Calculations on YTeF [P6_3/mmc] (uniaxially strained by +2.4% along [11-20]) with HSE06 yield a mean transverse normal strain of -0.699 %.
Calculations on Zr6RuCd2 [P-62m] with LDA yield a volume of 20.3 A^3/atom.